Simulation summary

Pb2S2Se2Ti (space group Fmm2, No. 42) by PET-OMat-S (machine-learned potential) => energy of formation -0.77 eV/atom
CuAgB2S4 (space group I-4), +2.4% biaxial strain in the (100) plane by PBEsol+U => volume 15.1 Å³/atom
Cu4RuTi3 (space group P4/mmm, No. 123) by PBEsol (remark: without LO-TO splitting) => top optical phonon 320 cm-1
In2Ga4AlAsSb6 (space group Cm) by PET-MAD-S 1.6 (machine-learned potential) => longitudinal speed of sound in a polycrystal 3.979 km/s, transverse speed of sound in a polycrystal 2.257 km/s, elastic Debye temperature 241.5 K
Mg6OSe5 (space group P31m, No. 157) by r2SCAN (remark: doubtful) => hole mass (harmonic mean over directions) 0.677 m_e
B20 CoSi (space group P213, No. 198), under uniaxial strain of +1.2% in the [110] direction by HSE12s => energy relative to the unstrained cell 1.224 meV/atom, uniaxial stress, positive in tension 3.697 GPa
NaNCO (space group R3m), at 2.5 GPa by r2SCAN => mean electron mass 0.61 m_e
La2NiSb (space group Amm2, No. 38) by PBEsol => transverse speed of sound in a polycrystal 1.826 km/s, elastic Debye temperature 204.7 K
NW3 (space group P6322, No. 182) by vdW-DF-C09 => density of states within about 0.2 eV of the Fermi level 0.536 states/eV per atom
Ga2InNaS4 (space group I4/m, No. 87) by PBEsol (remark: doubtful: the cell and its end members may not have kept one structure) => energy of mixing from InGaS2 and NaGaS2 in the I4/mcm structure 81.45 meV/atom
GaRhSr (space group P4/nmm, No. 129) by HISS => lowest optical phonon at the zone centre (negative if imaginary) 93.32 cm⁻¹
Al2BP3 (space group P3m1, No. 156), under uniaxial strain of +1% in the [0001] direction by DD-RSH-CAM => calculated band gap 1.73 eV
Mn3Pb (space group P63/mmc, No. 194) by optB86b-vdW => density of states within about 0.2 eV of the Fermi level 1.425 states/eV per atom, spin polarisation near the Fermi level 42.57 %, largest spin moment on one atom 1.570 μB
BrClN (space group P-1, No. 2), (100)-plane biaxial strain: +1.6% by r2SCAN+D3(BJ) (remark: without LO-TO splitting) => top optical phonon 2406 cm-1
Sc2ZrIn (space group P4/mmm), -1% biaxial strain in the (001) plane by HSE06 => calculated band gap 0.00 eV
Na2Rb2SeTe (space group P4mm, No. 99) by PBEsol => static permittivity 8.8